DFT results

## rock-salt YSb(001) slab (space group #225), film thickness 12.2 Å
PBEsol results
WF: 4.16 eV

## trigonal In₂BAs₃ (space group #156), +3% biaxial strain in the (0001) plane, indexed on the ordered cell
PBE results
mean density of states in a window of roughly ±0.4 eV centred on EF: 0.089 states/eV per atom

## kotoite-type Mg₃B₂O₆, Ca atom occupying a Mg lattice site (Ca_Mg) (site 2 of 2), 1 out of 12
PBEsol results
a-axis lattice constant: 4.545 Å
cell parameter along the b axis: 5.460 Å
cell parameter along the c axis: 8.390 Å
mean distance between the dopant and its 6 nearest neighbours: 2.267 Å
change in cell volume per atom: 2.055 %

## BiInS₃, Sn atom occupying an In lattice site (Sn_In) in a sheet, 1 out of 7
HSE06@PBE results
computed max. energy gap near EF: 1.122 eV
computed occupied-unoccupied gap: 0.600 eV
M_tot per cell: 1 Bohr magnetons
maximum local spin moment: 0.158 Bohr magnetons